DFT results

At the r²SCAN+rVV10 with HSE06 band edges level, P-6m2 InSe(0001) on R-3m Al4C3(0001) shows a band offset VBM(InSe) − VBM(Al4C3) of -0.83 eV and a band offset CBM(InSe) − CBM(Al4C3) of -1.87 eV.